DFT results

Cs4PaO4 (C2/m) was studied in r2SCAN+rVV10, where its layer thickness between outermost nuclei equals 7.24 Å, its layer spacing in the crystal equals 11.58 Å and its shortest contact between layers equals 5.64 Å.
the (110) Pr₂USe₅ surface (Pnma) (Se termination above Se, Se, Se and 2 Pr) was studied in r2SCAN+rVV10 (remark: 4f levels left out), where its tensile surface stress averaged over directions equals 0.8 N/m.
Within r2SCAN with HSE06 band edges, the H interstitial in PbUO₄ (lead uranate) (Pbcm) is found to have a zero phonon line (hole capture at charge 0) of 1.75 eV, a relaxation energy (hole capture at charge 0) of 0.79 eV, a mean phonon energy (hole capture at charge 0) of 80 meV, a lower bound on the Huang Rhys factor (hole capture at charge 0) of 10.0, a classical barrier to nonradiative capture (hole capture at charge 0) of 0.29 eV and an emission peak if radiative (hole capture at charge 0) of 0.96 eV.
A Sm-on-Cu substitution in kiddcreekite Cu₆SnWS₈ was studied in r2SCAN with HSE06 band edges (remark: further charges may be stable; 4f levels left out), where its transition level above valence band (+2/+1) equals 0.95 eV, its transition level below conduction band (+2/+1) equals 0.65 eV, its transition level above valence band (+1/0) equals 1.31 eV and its transition level below conduction band (+1/0) equals 0.29 eV.
the (101̄0) Sr₅Nb₄O₁₅ surface (P3̄c1) (O termination above Sr₂NbO₂) was studied in r2SCAN meta-GGA, where its filled surface states above valence top equals 0.18 eV and its tensile surface stress averaged over directions equals -0.2 N/m.
the (110) LaCoC₂ surface (Cc) (half a plane of La termination above Co) was studied in r2SCAN meta-GGA, where its work function equals 2.42 eV.
Ga on Ge's site in Ge2SeS (P21/m) (site 2e at 0.36 0.25 0.88) was studied in r2SCAN+rVV10 with HSE06 band edges, where its zero phonon line (electron capture at charge 0) equals 1.08 eV, its relaxation energy (electron capture at charge 0) equals 0.26 eV, its mean phonon energy (electron capture at charge 0) equals 27 meV, its classical barrier to nonradiative capture (electron capture at charge 0) equals 0.64 eV, its emission peak if radiative (electron capture at charge 0) equals 0.82 eV and its emission width at 300 K (electron capture at charge 0) equals 0.28 eV.
Within HSE06 hybrid DFT, AgAuCl₄ (silver tetrachloroaurate) (C2/c) is found to have a computed layer band gap of 2.16 eV.